DFT results

According to AM05, Ca$_4$Au$_4$AlCd (Pmmm, No. 47) has a calculated E$_{gap}$ of 0.0 eV.
At the HSE03 level, GdPd$_2$Si$_2$ (I4/mmm, No. 139) (-3% strain applied along the [001] axis) shows a calculated E$_{gap}$ of 0.0 eV.
According to DFT-HSE06, InAl$_6$As$_3$Sb$_4$ (R3m, No. 160) (in the InGa$_6$As$_3$Sb$_4$ lattice) has a calculated E$_{gap}$ of 0.6 eV.
According to DFT-PBEsol, MoCr$_5$AlGa (Pmm2, No. 25) has a calculated E$_{gap}$ of 0.0 eV.
According to SCAN+rVV10, Ca9Te2SeC9 (P-62m) has a calculated E$_{gap}$ of 1.2 eV.
According to DFT-HSE06, NbW4Co5 (P4/mmm) has a calculated E$_{gap}$ of 0.0 eV.
According to WC, Ca2HfBiO6 (R3, No. 146) has a calculated E$_{gap}$ of 0.0 eV.
According to DFT-r2SCAN, BaPt2P (I41/amd) (+3% biaxial strain in the (110) plane) has a calculated E$_{gap}$ of 0.0 eV.
At the DFT-HSE06 level, InAl$_3$NAs$_3$ (Pmm2, No. 25) shows a calculated E$_{gap}$ of 1.0 eV.
According to OFR2, TiW$_6$Al (P4/mmm, No. 123) has a calculated E$_{gap}$ of 0.0 eV.
At the DD-RSH-CAM level, C$_4$H$_4$As$_8$ (P2$_1$/c, No. 14) shows a calculated E$_{gap}$ of 0.8 eV.
According to DFT-r2SCAN, TaW5 (C2/m) has a calculated E$_{gap}$ of 0.0 eV.
In experiments on unstrained Ga0.5In0.5P (alloy, F-43m), the band gap is 1.85 eV (direct). At the GW (G₀W₀@PBEsol) level, CuAu-ordered InGaP$_2$ (P$\bar{4}$m2, No. 115) (-1.2% biaxial strain parallel to (001)) shows a calculated E$_{gap}$ of 1.7 eV.
At the MS1 level, Cs$_2$BaPb$_2$Te$_4$ (C2/m, No. 12) (+2.4% [001]/[010] shear strain) shows a calculated E$_{gap}$ of 0.9 eV.
According to SG4, Ni$_2$PtCu$_4$Al$_3$ (P3m1, No. 156) has a calculated E$_{gap}$ of 0.0 eV.
At the DFT (LDA) level, Cr$_3$Mo$_3$Ge$_2$ (R32, No. 155) shows a calculated E$_{gap}$ of 0.0 eV.
According to DFT-HSE06, elpasolite cesium silver antimony chloride has a calculated E$_{gap}$ of 2.1 eV.
At the mTASK level, Pb2Si3O8 (C2/m) shows a calculated E$_{gap}$ of 5.4 eV.
According to GLLB-SC, SrMoS$_4$ (I4$_1$/amd, No. 141) (+4.5% biaxial strain parallel to (001)) has a calculated E$_{gap}$ of 2.3 eV.
At the BEEF-vdW level, TiMnO$_4$ (P2$_1$/c, No. 14) (+2% biaxial strain parallel to (001)) shows a calculated E$_{gap}$ of 0.7 eV.
According to DFT-r2SCAN, MnAl$_2$Ge (P6$_3$/mmc, No. 194) has a calculated E$_{gap}$ of 0.0 eV.
At the DFT-HSE06 level, C$_6$H$_{14}$F$_2$N$_2$O$_{10}$Sn$_2$ (P$\bar{1}$, No. 2) (under an applied pressure of 3 GPa) shows a calculated E$_{gap}$ of 3.6 eV.
According to optB88-vdW, C$_6$H$_{10}$S$_6$ (C2, No. 5) (under an applied pressure of 6 GPa) has a calculated E$_{gap}$ of 1.4 eV.
At the DFT-PBEsol level, Sc$_5$PdIn$_4$ (P4/mmm, No. 123) shows a calculated E$_{gap}$ of 0.0 eV.